crystal & method & γ_int [J m⁻²] \\
\hline
Ta/CdSe(0001) & DFT (r2SCAN) & 0.121 \\
WGe2/Si(111) & DFT (r2SCAN) & 0.998 \\
W on Ge(110) & DFT (r2SCAN) & 1.94 \\
Bi/BeTe(110) & DFT (r2SCAN) & 0.641 \\
Os on InGaAs2(110) & DFT (r2SCAN) & 1.49 \\
Li/GaP(110) & DFT (r2SCAN) & -2.48 \\
In on Si(111) & DFT (r2SCAN) & 0.419 \\
HfSi/Si(100) & DFT (r2SCAN) & 1.82 \\